First-principles data

Q: What does r2SCAN meta-GGA give for V2Mn4Al3 (01-12) (P-3m1)?
A: The vacuum work function is 3.78 eV.

Task: estimate the r2SCAN meta-GGA result for Y3Pt (0 3 1) (Pnma).
Answer: vacuum work function 3.34 eV

Task: estimate the r2SCAN meta-GGA result for TiVGeC (10-10) (P-3m1).
Answer: vacuum work function 4.03 eV

Task: estimate the r2SCAN meta-GGA result for Ti5S4 (1 2 0) (I4/m).
Answer: vacuum work function 3.42 eV

Task: estimate the r2SCAN meta-GGA result for the (111) surface of Ca2Pt2Ge (C2/c).
Answer: vacuum work function 2.61 eV

Q: What does r2SCAN meta-GGA give for CaB4 (1 0 0) (P4/mbm)?
A: The vacuum work function is 3.60 eV.

Q: What does r2SCAN meta-GGA give for the (110) surface of YZr2N3 (I4/mmm)?
A: The vacuum work function is 1.80 eV.

Task: estimate the r2SCAN+rVV10 result for BiSc4Te3 (1 0 0) (I4/mmm).
Answer: vacuum work function 3.27 eV

Q: What does r2SCAN meta-GGA give for TiVW2 (2 1 1) (Fm-3m)?
A: The vacuum work function is 4.05 eV.

Q: What does r2SCAN meta-GGA give for the (001) surface of Fe5GaAl4 (P4/mmm)?
A: The vacuum work function is 4.43 eV.

Q: What does r2SCAN meta-GGA give for the (411) surface of VRh8 (I4/mmm)?
A: The vacuum work function is 4.75 eV.

Q: What does r2SCAN meta-GGA give for YZnGe (11-28) (P63/mmc)?
A: The vacuum work function is 3.87 eV.

Q: What does r2SCAN meta-GGA give for ZrVMo (0 1 3) (Imma)?
A: The vacuum work function is 3.80 eV.

Q: What does r2SCAN meta-GGA give for MoNiP8 (11-20) (P-31c) (spin polarisation off)?
A: The vacuum work function is 4.84 eV.

Task: estimate the r2SCAN meta-GGA result for SrIr2GaSi (1 0 1) (P4/nmm).
Answer: vacuum work function 3.00 eV

Q: What does r2SCAN meta-GGA give for Ti3IrO (0 1 0) (Cmcm)?
A: The vacuum work function is 3.59 eV.